DFT results

α-germanium monosulfide | hybrid DFT (HSE06) (remark: of the electrons alone, at long wavelengths) | refractive index 3.03 | birefringence Δn 0.160 [experiment: refractive index = 3.267 (at 589 nm)]